Simulation summary

Compound; Symmetry; Theory; K0 [GPa]
MgMn3O4; Pm-3m; r2SCAN+U; 162